Compound & Space group & System & Theory & Valence band maximum below the vacuum level [eV] \\
\hline
ordered Sc$_{0.4}$In$_{0.4}$Ga$_{0.2}$N & No. 71 & (010) slab, 9.1 Å film & HSE06 & 4.60 \\